First-principles data

crystal & space group & system & theory & minimum optical phonon frequency ω_min at the Γ point (imaginary modes negative) [cm⁻¹] \\
\hline
CdGa2S4 (cadmium gallium sulfide) & Fd-3m & - & PET-OMat-S (machine-learned potential) & 67.13 \\
ordered AlP0.5Sb0.5 & P-4m2 & uniaxial strain ∥ [100]: +2.4%, transverse dimensions constant & DFT-PBE & 101.7 \\
RuPbN2 & R3m & - & rev-vdW-DF2 & 46.24 \\
TaSi & P63/mmc & - & DFT-r2SCAN & 71.80 \\
ordered Cd0.5Zn0.5S0.5Se0.5 & P3m1 & - & RPBE+U & 47.88 \\
YbSi & Cmcm & ε_[100] = +1.6%, uniaxial & DFT-PBEsol & 82.14 \\
ordered CsSnCl2.5Br0.5 & Cmmm & - & PET-OMAD-S (machine-learned potential) & -29.82 \\
TaMoS4 & P-6m2 & - & PBE+D3(BJ) & 27.23 \\
ordered CaZr0.5Ti0.5O3 & Pmm2 & - & MACE-MPA-0+D3(BJ) (machine-learned potential) & 83.99 \\
Bi2Te2S & - & ultrathin sheet & RPBE+D3 & 32.78 \\
ordered Hg0.5Zn0.5S & P-3m1 & - & PET-OMAD-S+D3(BJ) (machine-learned potential) & -89.84 \\
PbSnSi6 & R3m & - & GFN1-xTB (tight binding) & 28.29 \\
SnTe2O6 & Pa-3 & - & MACE-MPA-0 (machine-learned potential) & -32.76 \\
lonsdaleite elemental silicon & - & - & optB86b-vdW & 98.33 \\
Ag5CuSn2 & P21/m & - & PET-OMat-S (machine-learned potential) & 16.74 \\
TaLi2SbO6 & R3 & - & DFT-PBE & 154.6 \\